Calculations on a Ga atom (neighbours O at 1.80, 1.81, 1.87 and 1.91 Å; nearest metal Zn at 2.81 Å; 4.84 Å from the defect) at an O vacancy holding one H (charge 0; as H on metal; the missing O was bonded to 1 In, 1 Ga and 1 Zn; nearest metals Zn at 2.1 Å, Ga at 2.2 Å, In at 2.3 Å, Zn at 2.8 Å and In at 3.0 Å) in reduced-density amorphous InGaZnO₄ (ρ = 5.24 g cm⁻³) with HSE06 on r2SCAN geometries (remark: a learned potential made the glass; this form is never the stable one in HSE06) yield a net s spin on the atom (in its PAW sphere) of 0.003 electrons, a net p spin on the atom (in its PAW sphere) of 0.004 electrons and a net d spin on the atom (in its PAW sphere) of 0.001 electrons.